Calculated properties

* added Sn atom in a-SiBCN (8% H), defect charge 0, energetically preferred site of each cell, arithmetic mean over cells: r2SCAN+rVV10 on r2SCAN geometries (remark: not checked against measurements; the glass is a bond-switching model; the guest binds to a flaw of the glass in some cells; the glass settled further in some cells) solution energy relative to bulk Sn -0.18 eV, solution energy relative to a free tin atom -3.56 eV
* Ni3Si [Pm-3m], Cd on Si's site, rich limits set by the pure elements or spontaneous vacancies, ignoring other compounds: optB86b-vdW on r2SCAN geometries (remark: not checked against measurements) dissolution energy of Cd from bulk Cd (Ni-rich) 0.80 eV, dissolution energy of Cd from bulk Cd (Si-rich) 2.60 eV
* NbN [P-6m2], osmium dopant on a nitrogen site (OsN): RPBE on r2SCAN geometries (remark: not checked against measurements; may not be converged with the cell's size) solution energy of Os relative to bulk Os and N2 9.87 eV
* Mo2C [Pbcn], chromium dopant on a molybdenum site (CrMo), chemical potentials bounded by the elemental phases or spontaneous vacancy formation, competing compounds not considered: optB86b-vdW on r2SCAN geometries (remark: not checked against measurements) dissolution energy of Cr from bulk Cr (Mo-rich) 0.36 eV, dissolution energy of Cr from bulk Cr (C-rich) 0.08 eV
* P_i in amorphous Ir45Ta55, inserted into the largest voids, then relaxed, average over sites: r2SCAN meta-GGA (remark: not checked against measurements; a learned potential made the glass) solution energy relative to bulk P -1.21 eV, saddle-point energy of the lowest-barrier hop relative to bulk P -0.19 eV
* TaSi2 [P6222], Sn on Ta's site: r2SCAN meta-GGA (remark: not checked against measurements) dissolution energy of Sn with elemental bulk Sn and Ta as reference states 5.82 eV
* WC [P-6m2], tin dopant on a carbon site (SnC): PBEsol on r2SCAN geometries (remark: not checked against measurements) dissolution energy of Sn with bulk Sn and diamond as reference states 9.67 eV
* ZrC [Fm-3m], chromium dopant on a zirconium site (CrZr), chemical potentials bounded by the elemental phases or spontaneous vacancy formation, competing compounds not considered: optB86b-vdW on r2SCAN geometries (remark: not checked against measurements) dissolution energy of Cr from bulk Cr (Zr-rich) 2.78 eV, dissolution energy of Cr from bulk Cr (C-rich) 1.59 eV
* TiSi2 [Cmcm], silver dopant on a silicon site (AgSi), most stable of the symmetry-inequivalent sites, chemical-potential limits from the pure elements or the onset of spontaneous vacancies, other compounds neglected: r2SCAN meta-GGA (remark: not checked against measurements) dissolution energy of Ag from bulk Ag (Ti-rich) 0.14 eV, dissolution energy of Ag from bulk Ag (Si-rich) 0.85 eV
* MoC [P-6m2], rhodium dopant on a carbon site (RhC), chemical potentials bounded by the elemental phases or spontaneous vacancy formation, competing compounds not considered: r2SCAN meta-GGA (remark: not checked against measurements) dissolution energy of Rh from bulk Rh (Mo-rich) 5.95 eV, dissolution energy of Rh from bulk Rh (C-rich) 6.38 eV
* Rh [Fm-3m], yttrium at a substitutional site (YRh): optB86b-vdW on r2SCAN geometries (remark: not checked against measurements) solution energy of Y relative to bulk Y -1.00 eV
* Ta_i in amorphous Ni55W45, inserted into the largest voids, then relaxed, average over sites: PBEsol on r2SCAN geometries (remark: not checked against measurements; a learned potential made the glass) solution energy relative to bulk Ta -0.01 eV, saddle-point energy of the lowest-barrier hop relative to bulk Ta 2.53 eV
* Pd2Si [P-62m], beryllium dopant on a silicon site (BeSi), most stable of the symmetry-inequivalent sites: PBEsol on r2SCAN geometries (remark: not checked against measurements) dissolution energy of Be with elemental bulk Be and Si as reference states 0.95 eV
* Ir_i in amorphous CaMgSi2O6, q = +2, midgap Fermi level, mean over the most stable site in each supercell: PBEsol on r2SCAN geometries (remark: not checked against measurements; a learned potential made the glass) solution energy relative to bulk Ir 4.49 eV, solution energy relative to a free iridium atom -3.88 eV
* RhAl [Pm-3m], copper dopant on a rhodium site (CuRh), chemical potentials bounded by the elemental phases or spontaneous vacancy formation, competing compounds not considered: RPBE on r2SCAN geometries (remark: not checked against measurements) dissolution energy of Cu from bulk Cu (Rh-rich) 1.75 eV, dissolution energy of Cu from bulk Cu (Al-rich) 0.16 eV
* IrSi [Pnma], interstitial molybdenum (Mo_i): RPBE on r2SCAN geometries (remark: not checked against measurements) solution energy of Mo relative to bulk Mo 2.82 eV
* NbAl3 [I4/mmm], platinum dopant on a niobium site (PtNb), chemical potentials bounded by the elemental phases or spontaneous vacancy formation, competing compounds not considered: PBEsol on r2SCAN geometries (remark: not checked against measurements) dissolution energy of Pt from bulk Pt (Nb-rich) 0.33 eV, dissolution energy of Pt from bulk Pt (Al-rich) -1.36 eV
* ScAl [Pm-3m], yttrium dopant on an aluminum site (YAl), chemical potentials bounded by the elemental phases or spontaneous vacancy formation, competing compounds not considered: RPBE on r2SCAN geometries (remark: not checked against measurements) dissolution energy of Y from bulk Y (Sc-rich) 0.70 eV, dissolution energy of Y from bulk Y (Al-rich) 1.56 eV
* VN [P-6m2], palladium dopant on a vanadium site (Pd_V), chemical potentials bounded by the elemental phases or spontaneous vacancy formation, competing compounds not considered: optB86b-vdW on r2SCAN geometries (remark: not checked against measurements) dissolution energy of Pd from bulk Pd (V-rich) 5.41 eV, dissolution energy of Pd from bulk Pd (N-rich) 2.67 eV
* IrO2 [P42/mnm], La on Ir's site: RPBE on r2SCAN geometries (remark: not checked against measurements) dissolution energy of La with elemental bulk La and Ir as reference states -4.11 eV
* Ni2Al3 [P-3m1], osmium dopant on a nickel site (OsNi), chemical potentials bounded by the elemental phases or spontaneous vacancy formation, competing compounds not considered: RPBE on r2SCAN geometries (remark: not checked against measurements) dissolution energy of Os from bulk Os (Ni-rich) 0.93 eV, dissolution energy of Os from bulk Os (Al-rich) -0.56 eV
* La_i in amorphous MgSiO3, q = +3, midgap Fermi level, mean over the most stable site in each supercell: PBEsol on r2SCAN geometries (remark: not checked against measurements; a learned potential made the glass) solution energy relative to bulk La -4.41 eV, solution energy relative to a free lanthanum atom -9.15 eV
* RuSi [Pm-3m], interstitial gold (Au_i): r2SCAN meta-GGA (remark: not checked against measurements; it pushes an atom of Si off its site) solution energy of Au relative to bulk Au 8.67 eV
* Ta2O5 in the amorphous state, one Kr atom, lowest-energy site in one cell, centered 2.81 Å from the nearest atom of the pristine glass, shortest contact Kr–O 2.96 Å: r2SCAN+rVV10 (remark: not checked against measurements; a learned potential made the glass) dissolution energy (referenced to the free gas, negative if favorable) 0.10 eV, ZPE term in the dissolution energy 0.02 eV
* Co_i in amorphous In2O3, q = +3, midgap Fermi level, mean over the most stable site in each supercell: PBEsol on r2SCAN geometries (remark: not checked against measurements; a learned potential made the glass; an electronic state is unsure) solution energy relative to bulk Co -2.49 eV, solution energy relative to a free cobalt atom -8.31 eV
* NbC [Fm-3m], bismuth dopant on a carbon site (BiC): optB86b-vdW on r2SCAN geometries (remark: not checked against measurements) dissolution energy of Bi with bulk Bi and diamond as reference states 8.76 eV
* RuAl [Pm-3m], Bi on Ru's site, rich limits set by the pure elements or spontaneous vacancies, ignoring other compounds: RPBE on r2SCAN geometries (remark: not checked against measurements; may not be converged with the cell's size) dissolution energy of Bi from bulk Bi (Ru-rich) 2.72 eV, dissolution energy of Bi from bulk Bi (Al-rich) 1.45 eV
* NiSi [Pnma], iridium dopant on a silicon site (IrSi): optB86b-vdW on r2SCAN geometries (remark: not checked against measurements) dissolution energy of Ir with elemental bulk Ir and Si as reference states 2.08 eV
* Ta2AlC [P6_3/mmc], lanthanum dopant on an aluminum site (LaAl): PBEsol on r2SCAN geometries (remark: not checked against measurements) dissolution energy of La with elemental bulk La and Al as reference states 3.23 eV
* ZrSi2 [Cmcm], Bi on Si's site, the lowest of the inequivalent sites: RPBE on r2SCAN geometries (remark: not checked against measurements) dissolution energy of Bi with elemental bulk Bi and Si as reference states 1.92 eV
* OsAl [Pm-3m], platinum dopant on an osmium site (PtOs): optB86b-vdW on r2SCAN geometries (remark: not checked against measurements) dissolution energy of Pt with elemental bulk Pt and Os as reference states -1.59 eV
* Co_i in amorphous MgAl2O4, q = +3, midgap Fermi level, mean over the most stable site in each supercell: HSE06 on r2SCAN geometries (remark: not checked against measurements; a learned potential made the glass) solution energy relative to a free cobalt atom -0.48 eV